Simulation summary

Task: estimate the PET-OMat-S (machine-learned potential) result for the V_{Sc} (q = 0) defect in Sc4FeRh3 (I4/mmm) (32-atom cell, from the pure elements).
Answer: E_form 3.87 eV

Task: estimate the MACE-MPA-0 (machine-learned potential) result for the V_{Si} (q = 0) defect in Y3Si2 (P4/mbm) (30-atom cell, Y-rich).
Answer: E_form 0.69 eV

Task: estimate the r²SCAN+D3(BJ) result for a neutral H interstitial in Sb3O4Cl (P2/c) (32-atom cell, from the pure elements) (remark: doubtful: it includes the strain energy of another functional's geometry).
Answer: E_form 1.57 eV

Task: estimate the r²SCAN+SOC result for the V_{Nb} (q = 0) defect (site 5 of 5) in ordered Ta0.125Nb0.875As0.125P0.875 (P2) (32-atom cell, from the pure elements) (remark: doubtful: it includes the strain energy of another functional's geometry).
Answer: E_form 4.76 eV